Computed values

GeN2Zn2 in P1, triclinic, ISPIN = 1
functional: DFT (r2SCAN)
ΔEf: -0.22 eV/atom